amorphous InGaZnO$_4$ with a low mass density of 5.53 g cm⁻³, In atom (bonded to 5 O at 2.01 to 2.20 Å), pristine structure from quench run 4 by HSE06 on r2SCAN geometries (remark: such values missed their lab check, which had only other elements; a learned potential made the glass) -> ¹¹⁵In quadrupolar coupling constant C_Q -147 MHz